a Pt₂CuZn(100) slab (I4/mmm, #139) (7.9 Å thick film) was studied in DFT-r2SCAN, where its average nearest-neighbor distance equals 2.611 Å, its z_max − z_min of the slab's atomic positions equals 5.998 Å and its shortest nearest-neighbor distance equals 2.588 Å. Within MACE-MPA-0 (machine-learned potential), silicon on the aluminum site (SiAl) in Au₈Ag₃Al₂ (Cmmm, #65) (1 in every 4 substituted) is found to have a substitutional energy of 1.02 eV. Ti₃Zn₂Ga (P4/mmm, #123) was studied in DFT-HSE06 (remark: doubtful: it includes the strain energy of another functional's geometry), where its ΔE_f equals -0.28 eV per atom. Within DFT-r2SCAN, Sr₃Zn₂Sn₄ (C2/m, #12) is found to have a volume of 28.4 Å³/atom. Within DFT-r2SCAN, a neutral tellurium-on-cadmium antisite (TeCd) (next to 4 S) in Cd₃ZnS₂Te₂ (Pmm2, #25) (relative to the pure elements, supercell of 32 atoms) is found to have a formation energy of 3.53 eV. Within DFT-PBEsol, ordered Sn₀.₂Ge₀.₈Te (Cm, #8) is found to have a ΔE_f of -0.14 eV per atom. a Fr₂NbBr₆(110) slab (Fm3̄m, #225) (11.4 Å thick film) was studied in HISS, where its density of states within about 0.2 eV of the Fermi energy equals 0.558 states/eV per atom. A neutral vacant chromium site (VCr) in CrMn₅Fe₂ (I4/mmm, #139) (relative to the pure elements, supercell of 32 atoms) was studied in DFT-PBEsol (remark: doubtful), where its formation energy equals 2.15 eV. A nanosheet of Sb₂S₃ (P2₁/m, #11) (1 monolayer) was studied in r2SCAN+rVV10, where its average electron effective mass equals 0.17 m₀. Within DFT-r2SCAN, a KCrS₂(112̄0) slab (P3̄m1, #164) (7.2 Å thick film) is found to have a net spin moment of 0.75 Bohr magnetons per atom. A nanosheet of WMoS₃Se (C2/m, #12) (number of layers: 3) was studied in DFT (LDA), where its hole effective mass (harmonic mean over directions) equals 0.841 m₀. Within rVV10, a neutral tantalum-on-molybdenum antisite (TaMo) in TaMoS₃Te (Imm2, #44) (relative to the pure elements, supercell of 24 atoms) is found to have a formation energy of -0.99 eV. Ag substituting for Zn in BaYZn2Ge2 (P63/mmc) (1 in 12) was studied in MACE-MPA-0 (machine-learned potential), where its substitutional energy equals 0.03 eV. Within HSE12, yttrium on the barium site (YBa) in Ba₄Ca₅ (I4/mmm, #139) (1 in every 12 substituted) is found to have a density of states within about 0.4 eV of the Fermi energy of 1.099 states/eV per atom. a CsMgBr₃(101̄0) slab (P6₃/mmc, #194) (13.1 Å thick film) was studied in DFT-r2SCAN, where its specific surface energy equals 0.11 J/m². Within DFT-r2SCAN, NiAu₂Zn₃ (P4/mmm, #123) is found to have a length of lattice vector a of 3.007 Å, a c-axis lattice parameter of 9.475 Å, a ρ of 12.57 g/cm^3, an average nearest-neighbor distance of 2.611 Å and a mean separation ⟨d⟩ between gold and its 13 closest neighbors of 2.837 Å. Within MACE-MPA-0 (machine-learned potential), an ordered Hf₀.₈Zr₀.₂Co(110) slab (P4/mmm, #123) (8.8 Å thick film) is found to have a specific surface energy of 1.60 J/m². Within DFT (LDA), TaCu₂Co₃Al₃ (Amm2, #38) (remark: doubtful: it includes the strain energy of another functional's geometry) is found to have a formation energy referenced to the P6̄2m phases of CuCoAl and TaCoAl of 4.044 meV atom⁻¹. a GaAl₄N₂P₃(100) slab (I4̄m2, #119) (5.4 Å thick film) was studied in HISS (remark: doubtful: it includes the strain energy of another functional's geometry), where its specific surface energy equals 1.16 J/m². Within DFT-PBEsol, the (11-20) surface of Rb2KRhCl6 (P-3m1) (10.5 Å film) is found to have an IP of 5.51 eV. In8P2SnAs5 (P2) (close pair) was studied in DFT-r2SCAN, where its length of lattice vector a equals 8.586 Å, its b equals 12.53 Å, its c-axis lattice parameter equals 8.493 Å and its minimum distance between the two tin atoms equals 4.293 Å. Within DFT-r2SCAN, the (11-20) surface of Hf4C3 (R-3m) (4.9 Å film) is found to have an electron work function of 3.37 eV. Within LDA+SOC, arsenic on the silicon site (AsSi) (site 1 of 4) in MnFe₃Si₈ (P4/mmm, #123) (x_As = 12.5%) is found to have a density of states within about 0.4 eV of the Fermi energy of 0.465 states/eV per atom, a net spin magnetization integrated over the cell of 0.289 μ_B, a maximum local spin moment of 0.273 μ_B and a maximum absolute site-resolved orbital moment m_orb of 0.001 μ_B. A neutral vacant oxygen site (Va(O)) in a sheet of VOF₃ (relative to the pure elements, supercell of 40 atoms) was studied in BEEF-vdW (remark: doubtful: it includes the strain energy of another functional's geometry), where its formation energy equals 2.69 eV. Within SevenNet-0 (machine-learned potential), the (110) surface of Pt2Pd (I4/mmm) (9.8 Å film) is found to have a specific surface energy of 1.56 J/m². Y substituting for La (site 2 of 2) in La6IrCoPt2 (R3) (1 in 24) was studied in HSE12s, where its density of states within about 0.4 eV of the Fermi energy equals 0.657 states/eV per atom. Within DFT-HSE06, a K₂PtH₄(100) slab (P4₂/mnm, #136) (5.6 Å thick film) is found to have an IP of 5.46 eV. Within SG4, BiSbSeTe₂ (Cm, #8) (remark: doubtful: the gap is so narrow that the bands may be crossed or inverted) is found to have a calculated minimum vertical band gap of 0.045 eV. Within DFT-r2SCAN, SrAgAuSnS₄ (C2, #5) is found to have an average electron effective mass of 0.38 m₀. A neutral magnesium-on-yttrium antisite (MgY) in MgY₂AlN (P4/mmm, #123) (relative to the pure elements, supercell of 40 atoms) was studied in PET-OMAD-S (machine-learned potential), where its formation energy equals 1.49 eV. Within DFT-r2SCAN, a MgCd₂STe₂(112̄0) slab (P3m1, #156) (11.0 Å thick film) is found to have a specific surface energy of 0.29 J/m². A neutral Kr interstitial in CsPdO6I (P312) (27-atom cell) was studied in DFT-r2SCAN, where its largest host-atom relaxation distance equals 0.372 Å.